At the optPBE-vdW level, the La$_{Ba}$ defect in BaPt$_3$Cu$_2$ in P6/mmm (sublattice concentration 1/6) (remark: doubtful: it includes the strain energy of another functional's geometry) shows a ΔE$_{sub}$ of -1.0 eV.
At the r2SCAN level, the Hf$_{Sr}$ defect in Sr$_2$Cu$_4$GeAs$_3$ in C222 (sublattice concentration 1/6) shows a ΔE$_{sub}$ of 2.2 eV.